The Lu_{La} defect in LaAu3As2 (space group #2) (1 of 4 replaced) was studied in PBEsol, where its a-axis lattice constant equals 4.389 angstrom, its unit-cell edge length b equals 7.747 angstrom, its unit cell dimension c equals 8.240 angstrom, its average of the 12 shortest interatomic distances from the doping site equals 3.154 angstrom and its lattice volume change on a per-atom basis equals -1.314 %. Si substituting for Al in V6AlSn (space group Pm-3) (1 in 4) was studied in r2SCAN, where its a-axis lattice constant equals 4.850 angstrom, its average of the 12 shortest interatomic distances from the doping site equals 2.614 angstrom and its lattice volume change on a per-atom basis equals -0.689 %. C substituting for N in RhCo3N (space group Pm-3m) (1 in 8) was studied in r2SCAN, where its a-axis lattice constant equals 3.766 angstrom, its average of the 6 shortest interatomic distances from the doping site equals 1.877 angstrom and its lattice volume change on a per-atom basis equals 0.307 %. Within r2SCAN, HfNbCS (space group #187) is found to have an a-axis lattice constant of 3.352 angstrom and a unit cell dimension c of 11.73 angstrom. UV2O6 (space group #12) was studied in PBEsol, where its a-axis lattice constant equals 9.868 angstrom, its unit-cell edge length b equals 3.677 angstrom, its unit cell dimension c equals 6.721 angstrom, its density ρ equals 6.921 g/cm³, its average nearest-neighbour interatomic distance equals 1.929 angstrom and its lattice parameter β (conventional cell) equals 120.9 degrees. A thin (110)-oriented layer of CoPtCuAl5 (ca. 8 Å thick) was studied in PBEsol, where its a-axis lattice constant equals 4.000 angstrom, its unit-cell edge length b equals 13.71 angstrom, its average nearest-neighbour interatomic distance equals 2.531 angstrom and its geometric thickness (center to center of the outermost atoms) equals 6.552 angstrom. Within r2SCAN, the Ga_{Co} defect in L12 VCo3 (1 of 24 replaced) is found to have an a-axis lattice constant of 3.490 angstrom, an average of the 12 shortest interatomic distances from the doping site of 2.515 angstrom and a lattice volume change on a per-atom basis of 1.176 %. The Ag_{Cu} defect in CuTa2O6 (copper(II) tantalate) (space group #44) (1 of 4 replaced) was studied in r2SCAN, where its a-axis lattice constant equals 5.546 angstrom, its unit-cell edge length b equals 7.501 angstrom, its unit cell dimension c equals 5.426 angstrom, its average of the 5 shortest interatomic distances from the doping site equals 2.389 angstrom and its lattice volume change on a per-atom basis equals 3.945 %.